Computed values

CsV2Sb2 (space group C2/m)
functional: r2SCAN
calculated density: 4.33 g/cc
energy above the convex hull of competing phases: 91 meV atom⁻¹
cohesive energy (E_coh): 3.35 eV per atom
DOS at the Fermi level: 0.30 per eV per atom

L12 Pt3In (space group Pm-3m, #221)
functional: r2SCAN
total magnetic moment per atom: 0.00 μB/atom

LiCrSiO4 (space group Pnma, #62)
functional: HSE06
remark: the magnetic order is undecided
total magnetic moment per atom: 0.00 μB/atom

K4Mg2OSe3(101) slab (space group Cm, #8)
functional: r2SCAN
specific surface energy: 0.35 J/m2